First-principles data

HSE06 ΔSCF on r²SCAN+rVV10 geometries run on bare w-ZnO(10-10), surface Zn atom (bonded to 3 O, and to O of the adsorbate; level with the adsorbate-free surface's top heavy atom) beside intact adsorbed EtOH, at a coverage of 0.75/nm² finished: ΔEB(Zn 2p3/2) relative to the substrate line = 0.20 eV